Simulation summary

According to DFT (r2SCAN), CuSbTe2 (Pnma) has a calculated direct band gap of 0.802 eV.